Simulation summary

Compound & Symmetry & System & Method & Remark & Result \\
\hline
NbSi2 & P6222 & (0001) surface, C40 structure, 19.7 Å slab, relaxed in the 1×1 cell, cut between atomic planes 2.19 Å apart, with Nb and Si outermost on both sides, for the Nb atom 0.06 Å below the outermost atom & r2SCAN & r2SCAN probably overstates the clean faces' magnetism & outward displacement from the ideal bulk position -0.04 Å; displacement parallel to the surface from the ideal bulk site 0.00 Å; Bader charge 0.80 e; minimum Nb-Si distance 2.551 Å \\
(101)-oriented zirconium disilicide surface & Cmcm, #63 & C49 structure, axes c < a < b, 13.0 Å slab, relaxed in the 1×1 cell, a cut that shares one atomic plane's atoms between the two sides, with Si outermost on one side and Zr and Si on the other, on the side cut with Si outermost, for the outermost Si atom & r2SCAN & may depend on the slab's thickness & outward displacement from the ideal bulk position -0.94 Å; displacement parallel to the surface from the ideal bulk site 1.61 Å; Bader charge -0.48 e; d_min(Si-Si) 2.339 Å \\
Mo2C & Pbcn & (010) surface, ζ-Fe2N-type structure, axes a < c < b, 18.2 Å slab, relaxed in the 1×1 cell, cut between atomic planes 1.54 Å apart, with Mo and C outermost on both sides, for the Mo atom 0.30 Å below the outermost atom & r2SCAN & r2SCAN probably overstates the clean faces' magnetism & outward displacement from the ideal bulk position -0.24 Å; displacement parallel to the surface from the ideal bulk site 0.17 Å; Bader charge 0.62 e; minimum Mo-C distance 2.031 Å \\
Ni & Fm-3m & open step along [11-2] on the (111) surface, unreconstructed, one layer high, from the vicinal (465) surface with terraces 12.2 Å wide, for the Ni atom with 8 neighbours within 2.94 Å & PBEsol & - & z − z_bulk (z along the outward normal of the vicinal surface) -0.08 Å; average relative bond-length change Δd/d_bulk -1.2 %; mean energy of the filled d states (EF set to zero) -1.78 eV; site-resolved magnetic moment 0.72 Bohr magnetons \\
copper & Fm-3m, #225 & kink in the [1-10]-directed step bounding the (110) terrace, non-reconstructed (10 11 -2) vicinal model, 10.1 Å between kinks, 9.4 Å terraces, Cu site with CN = 8 for r_cut = 3.03 Å & PBEsol & - & z − z_bulk (z along the outward normal of the vicinal surface) -0.04 Å; average relative bond-length change Δd/d_bulk -1.0 %; mean energy of the filled d states (EF set to zero) -2.48 eV \\
VN & Fm-3m & (110) surface, 15.9 Å slab, relaxed in the 1×1 cell, cut between atomic planes 1.45 Å apart, with V and N outermost on both sides, for the outermost N atom & r2SCAN & a lower magnetic state may have been missed; in r2SCAN the structure is unstable, or nearly so, even before it's strained; may depend on the slab's thickness; r2SCAN probably overstates the clean faces' magnetism & outward displacement from the ideal bulk position 0.13 Å; displacement parallel to the surface from the ideal bulk site 0.03 Å; Bader charge -1.50 e; minimum N-V distance 1.967 Å; site-resolved magnetic moment 0.06 Bohr magnetons \\
(0001)-oriented titanium diboride surface & P6/mmm, #191 & AlB2 structure type, 16.1 Å relaxed slab, surface cell 1×1, cleavage spacing 1.61 Å, Ti/B terminated faces, at the B-terminated surface the Ti atom lying 1.50 Å below the outermost atom & r2SCAN & r2SCAN probably overstates the clean faces' magnetism & outward displacement from the ideal bulk position 0.05 Å; displacement parallel to the surface from the ideal bulk site 0.00 Å; Bader charge 1.56 e; minimum Ti-B distance 2.303 Å; site-resolved magnetic moment 0.00 Bohr magnetons \\
PtSi & Pnma & (011) surface, MnP-type structure, axes b < a < c, 15.4 Å slab, relaxed in the 1×1 cell, cut between atomic planes 1.03 Å apart, with Si outermost on both sides, for the Pt atom 1.13 Å below the outermost atom & r2SCAN & in r2SCAN the structure is unstable, or nearly so, even before it's strained & outward displacement from the ideal bulk position -0.01 Å; displacement parallel to the surface from the ideal bulk site 0.18 Å; Bader charge -1.04 e; minimum Pt-Si distance 2.42 Å \\
W & Im-3m & step along [0-11] (that of faces tilted towards (100)) on the (211) surface, unreconstructed, one layer high, from the vicinal (311) surface with terraces 7.3 Å wide, for the W atom with 10 neighbours within 3.28 Å & PBEsol & - & z − z_bulk (z along the outward normal of the vicinal surface) -0.09 Å; average relative bond-length change Δd/d_bulk -1.3 %; mean energy of the filled d states (EF set to zero) -2.23 eV \\